Calculated properties

cubic BN, C dopant on a N site adjacent to a C dopant on a N site (C_N–C_N), charge -1, spin 1/2, about C2v symmetry, nucleus: B with 4 N at 1.56 to 1.57 Å, 3.97 Å from the atom with the most spin, mean of 2 alike | DD-PBE0 on HSE06 geometries | ¹¹B Fermi contact term A_iso 2.73 MHz | dipolar hyperfine coupling T of ¹¹B (A∥ = a_iso + 2T) 0.98 MHz | ¹¹B nuclear quadrupole coupling eQV_zz/h -0.09 MHz | site spin magnetisation (Voronoi-cell integration) 0.006 electrons
4H-SiC, B dopant on a Si site adjacent to the F interstitial (B_Si–F_i), 4H polytype, charge -1, spin 1/2, on the quasi-cubic site of Si, about C1 symmetry, nucleus: B with 1 F at 1.39 Å and 3 C at 1.71 to 1.72 Å, part of the defect, 3.22 Å from the atom with the most spin | r²SCAN on HSE06 geometries (remark: this charge is never the stable one; in a test radical the isotropic part was over 25% off the all-electron value) | ¹¹B Fermi contact term A_iso 5.52 MHz | dipolar hyperfine coupling T of ¹¹B (A∥ = a_iso + 2T) 2.69 MHz